Simulation summary

| crystal | space group | case | functional | remark | result |
|---|---|---|---|---|---|
| Si diffusion along the Σ11 symmetric tilt grain boundary of fcc Cu with boundary plane (113) and tilt axis [11̄0] | - | - | r²SCAN | this method missed its lab check | energy of Si in the substitutional position above its ground-state configuration there 0.00 eV; relative energy of the substitutional Si–vacancy pair on Cu sites, referenced to the most stable Si state there 0.88 eV; excess energy of interstitial or interstitialcy Si over the most favorable Si state there 1.41 eV |
| α-cristobalite SiO2(101) with 4.9 single silanols per nm² | - | reaction O-SiH2(NEt2)* + H2O2 → O-SiH2(OOH)* + HNEt2 (co-reactant's ligand exchange; following O-H* + SiH2(NEt2)2 → O-SiH2(NEt2)* + HNEt2; the grafted Si is bonded to one O of the surface), 1.63 nm² cell | HSE06-D3(BJ)//r²SCAN+rVV10 with a ωB97M-V cluster correction | r2SCAN+rVV10 missed its lab check on barriers; other bonds change too | forward barrier from the adsorbed state 0.48 eV; saddle-point energy relative to the reactant asymptote -0.15 eV; E(TS) − E(adsorbed products) 0.88 eV; effective barrier with desorption included (largest climb from any state to a later one along the reaction path) 0.75 eV |
| elementary step NH₃* + I* → NH₂* + HI* on HfSi(210) with Si termination (b < c < a setting) | - | - | rev-vdW-DF2 | - | breaking N-H bond distance at the TS 3.10 Å; length of the forming H-I bond in the transition state 1.65 Å; TS imaginary mode frequency with a frozen slab (absolute value) 99 cm⁻¹; net adsorbate charge at the transition state from Bader analysis -0.55 e; zero-point energy correction to the forward activation energy -0.21 eV |
| Re_3 on clean TaC(100) | - | most stable configuration found, no reaction with the surface | RPBE | the same calculation in r2SCAN+rVV10 missed its lab check | per-atom dissociation energy of the supported cluster into isolated adatoms 1.33 eV; energy to remove one atom from the cluster as an isolated adatom 2.02 eV; energy per atom relative to the bulk metal 2.08 eV; cohesive energy per atom of the adsorbed cluster, including its bonding to the surface, vs. free atoms (positive = bound) 4.96 eV |
| gaseous AlH3(NHMe2) | - | name: (dimethylamine)trihydridoaluminium | binary-encounter-Bethe (BEB) theory on G0W0 levels//ωB97X-D3(BJ) | not checked against measurements | position of the maximum in the electron ionisation cross-section 66 eV |
| m-ZrO₂ | - | complex of substitutional fluorine on the oxygen site and substitutional gallium on the zirconium site (FO–GaZr), charge -1, spin 1/2, on the O site with 3 Zr at a mean 2.09 Å, about C1 symmetry, nucleus: F with 2 Zr at 2.09 to 2.21 Å, part of the defect, 2.43 Å from the atom with the most spin | PBEsol on HSE06 geometries | this charge is never the stable one | integrated spin magnetization in the atom's Voronoi volume 0.041 electrons |
| ScAl₃ | Pm3̄m, No. 221 | substrate-free layer, 3.07 nm thick, parallel to the (111) plane, 13 atomic planes, ordered array of 3.5 O adatoms per nm² on the upper surface, at 300 K, current flow in the [101̄] direction, resolved by projecting onto atom-centered spheres | r²SCAN | - | fraction of the ballistic conductance carried by surface states (more than 75% of their weight within 5 Å of the surface) 5 % |
| single oxygen vacancy flanked by 2 N that substitute for 2 O, near the interface of amorphous SiO₂ on amorphous InGaZnO₄ | - | depth in a-SiO₂ = 1.6 Å, relative to interface 1 | TASK | one site in one model; shallow levels aren't counted; includes a wider rearrangement of the stack | stable charge state q at E_F = E_V (amorphous InGaZnO₄) 4 e; q(E_F = E_CBM), a-InGaZnO₄ 0.00 e |
| reaction Rh(EtCp)(cod)* → Rh(cod)* + (EtCp)* on Rh(111) precovered with 10.2 H per nm² | - | 1.57 nm² cell, cod: 1,5-cyclooctadiene | RPBE//rev-vdW-DF2 | the path may rise further; any barrier to entering the layer is left out; only an estimate, as no saddle converged | saddle-point energy with respect to the gaseous reactant 1.19 eV |
| O vacancy near the Al₂O₃/As-terminated In₀.₅Ga₀.₅As(001) interface | - | 1.3 Å into the amorphous Al2O3 from interface 2, the lower As-terminated (001) face of In0.5Ga0.5As against Al2O3, at a site bonded to 3 Al | HSE06 | one site in one model; includes a wider rearrangement of the stack; not converged with the cell's size; a lower structure may be missing; this method missed its lab check | (+2/0) charge transition level above the VBM of In₀.₅Ga₀.₅As 0.34 eV; conduction band minimum of In₀.₅Ga₀.₅As minus the (+2/0) charge transition level 0.18 eV; defect level (+2/0) above E_V of a-Al₂O₃ 3.97 eV; thermodynamic transition level (+2/0), energy below the conduction band minimum of amorphous Al₂O₃ 1.46 eV |
| wurtzite AlN | P6₃mc, No. 186 | substitutional tantalum on the aluminum site (TaAl), charge 0, spin 1, about C3v symmetry, nucleus: Al with 4 N at 1.86 to 1.90 Å, 3.19 Å from the atom with the most spin, mean of 6 alike | HSE06 | the isotropic part lacks core polarization | smallest-magnitude principal value of the ²⁷Al hyperfine tensor 8.07 MHz; principal ²⁷Al hyperfine coupling of second-largest magnitude 9.02 MHz; largest-magnitude principal component of A(²⁷Al) 10.8 MHz |
| amorphous HfO₂ film on amorphous SiO₂ | - | Si atom (bonded to 4 O at 1.61 to 1.67 Å; 3.8 Å from the defect's centre; 0.8 Å into the amorphous SiO2 from the interface) at interstitial O (charge +2; 1.8 Å into the amorphous HfO2 from the interface) in a stack | PBEsol ΔSCF on HSE06 geometries | atoms' shifts narrowly missed their lab check; one small model of the interface; includes a wider rearrangement of the stack; atoms move off their sites; the frozen core made Si's shifts 12% too large in test molecules | Si 2p chemical shift from the average binding energy in the bulk-like region of the amorphous SiO₂ in the absence of the defect 0.60 eV; Si 2p core-level shift in the initial-state approximation, relative to the average for atoms inside the amorphous SiO₂ in the absence of the defect 0.92 eV; screening contribution to the Si 2p binding-energy shift with respect to the average inside the a-SiO₂ without the defect -0.32 eV |